Calculated properties

beta1-Cu3Al [No. 225], +0.75% uniaxial deformation along [111] by HSE => calculated bandgap 0.00 eV
trigonal BeZn5S3Te3 [No. 156] by HSE => calculated bandgap 1.27 eV
triclinic Ba4Zn3HgAs4 [No. 1] by r²SCAN+D3(BJ)-ATM => electron effective mass 0.45 m_0
rhombohedral InGaNAs [No. 160], (0001) biaxial strain, ε = -1% by r²SCAN (remark: without LO-TO splitting) => highest-frequency Γ mode without LO–TO splitting 574 cm-1
tetragonal HfNb2N [No. 129] by PET-OMat-S (machine-learned potential) => lowest optical phonon frequency at Γ (imaginary shown as negative) 67.56 cm-1
rhombohedral NaB2NbO6 [No. 148] by GGA-PBEsol (remark: doubtful) => hole effective mass m_h* harmonically averaged over directions 1.905 m_0
monoclinic Hg3HfTi2N6 [No. 12] by PET-OMat-S (machine-learned potential) => arithmetic mean of the Voigt and Reuss shear moduli 45.72 GPa, E_Hill 124.7 GPa, ν_VRH 0.363, isotropic aggregate V_P 4.741 km s⁻¹, transverse acoustic velocity v_T in polycrystalline form 2.196 km s⁻¹, Θ_D (elastic) 305.4 K
trigonal AuAgF6 [No. 149] by r²SCAN-L => calculated smallest direct gap 0.547 eV
tetragonal Ti4Ta4SeS3 [No. 107] by r²SCAN+D3(BJ)-ATM => ΔE_f -1.04 eV atom⁻¹
Cu2ZnSiS4 [Pmn21] by r²SCAN => lowest optical phonon frequency at Γ (imaginary shown as negative) 65.73 cm-1, mean electronic dielectric constant ε_∞ 6.696, static refractive index n(0) averaged over directions 2.588
rhombohedral Li8SF6 [No. 148] by GGA-PBEsol => static dielectric constant κ 7.0
La3CoAl3Si2 [P-62m] by PET-OMat-S (machine-learned potential) => lowest optical phonon frequency at Γ (imaginary shown as negative) 99.38 cm-1
cubic ScAgPdIn [No. 216] by r²SCAN+rVV10 => V/N 18.0 Å³/atom
ScAg2Ga [P4/mmm] by SCAN => near-Fermi-level density of states (DOS, window half-width ≈ 0.2 eV) 0.392 states/eV per atom, mean carrier speed at the Fermi energy 5.846 10⁵ m/s
InP [I4/m] by GGA-PBEsol => ΔE_f 0.15 eV atom⁻¹; vs measured: InP (F-43m): formation enthalpy -88.7 kJ/mol (298 K)
orthorhombic F [No. 64], at 2 GPa by HSE06+D3 (remark: doubtful: two programs disagree under rVV10) => b 3.317 Å, relative volume variation -16.07 %
tetragonal Zn2CdHgSe4 [No. 121] by PET-OMat-S (machine-learned potential) => ΔE_f -0.54 eV atom⁻¹
tetragonal Al4In3Ga [No. 123] by HSE03 => calculated bandgap 0.00 eV
hexagonal Ni2Ir [No. 187] by GGA-PBEsol => theoretical density 14.36 g/cm³, average nearest-neighbor distance 2.496 Å, unit cell dimension a 2.618 Å, unit-cell parameter c 12.06 Å, average nearest-neighbor distance at the 12-coordinate Ni site 2.558 Å
cubic Y3FeSb [No. 221] by OFR2 => near-Fermi-level density of states (DOS, window half-width ≈ 0.2 eV) 1.038 states/eV per atom
hexagonal PtAg [No. 194] by r²SCAN => ab-plane electron-phonon resistivity at room temperature 4.164 μΩ cm, ρ_ph(300 K) along c 4.471 μΩ cm, electron-phonon mass enhancement parameter λ 0.222, mean free path of electrons at room temperature 25.61 nm
Ca2CoO3 [Immm] by HSE => bulk modulus B_0 130 GPa
rhombohedral Y2InP [No. 166] by GGA-PBEsol => in-plane ρ_0 × λ (⊥ c) 17.31 10⁻¹⁶ Ω m², c-axis resistivity–mean free path product 23.85 10⁻¹⁶ Ω m², ν_VRH 0.290, isotropic aggregate V_P 4.481 km s⁻¹, transverse acoustic velocity v_T in polycrystalline form 2.438 km s⁻¹, Θ_D (elastic) 276.0 K
triclinic H2InI2Br3 [No. 1] by r²SCAN+D4 => V/N 32.7 Å³/atom